Calculated properties

crystal & space group & case & functional & Seebeck coefficient at 300 K (doping 1e+18 per cm³) [μV/K] & Seebeck coefficient at 300 K (doping 1e+19 per cm³) [μV/K] & Seebeck coefficient at 300 K (doping 1e+20 per cm³) [μV/K] & Seebeck coefficient at 300 K (doping 1e+21 per cm³) [μV/K] \\
\hline
SnB$_{2}$F$_{8}$ & C2/m & negative charge carriers (e⁻) & HSE06+SOC & -531 & -335 & -153 & -42 \\